Calculated properties

Ba2 Cu3 S6 V1 in C2/c, monoclinic by HSE06 => formation energy from the elements -1.21 eV/atom